Computed values

Calculations on Co2NiPdSi4 (cobalt nickel palladium silicide) (#1) (1 + 1 superlattice) with r²SCAN yield an average distance from Pd to its 13 nearest neighbors of 2.611 Å. With r²SCAN, we obtain for CoPdSi2 (cobalt palladium silicide) (#4) an average distance from Pd to its 13 nearest neighbors of 2.657 Å.